{"formula": "Σ11(332) GB in copper", "xc": "PET-MAD (a learned potential)", "boundary energy [J/m²]": 0.769, "excess volume [Å]": 0.231}